Calculated properties

formula & symmetry & case & method & remark & result \\
\hline
Mo$_3$NbSe$_7$Te & P3m1 & +1% isotropic strain within the (0001) plane & r2SCAN+D3(BJ) & - & ε$_{zz}$ (z normal to the (0001) plane) -0.403 % \\
Ru2Ir9Co & P4/mmm & at 1.5 GPa & BLYP & - & electronic DOS in a window of about ±0.4 eV centered on the Fermi energy 1.040 states/eV per atom; near-E$_F$ spin polarization -1.15 %; maximum local spin moment 0.671 Bohr magnetons \\
Li$_6$PO$_5$Cl & F-43m & - & BEEF-vdW & doubtful & hole eff. mass (directional harmonic avg.) 3.613 m_0 \\
Rh$_2$B$_3$ & P6$_3$/mmc & - & MS-B86bl & - & calculated band-gap energy 0.0 eV \\
MgSn5Se6 & C2/m & +5.4% shear strain between [100] and [010] & DFT-HSE06 & - & calculated lowest direct band-gap energy E$_{dir}$ 0.616 eV; E(ε) − E(0) 5.251 meV atom⁻¹; shear stress τ 1.200 GPa \\
monoclinic SSeSn$_4$Te$_2$ & C2/m & - & PET-OMat-S (machine-learned potential) & - & V/N 29 Å3/atom \\
Hg$_4$Sr$_2$Ba & Immm & - & TM & doubtful: it includes the strain energy of another functional's geometry & E$_f$ -0.5 eV/atom \\
Bi$_2$CdBa$_2$ & Cmc2$_1$ & - & sX-LDA & - & calculated band-gap energy 0.2 eV \\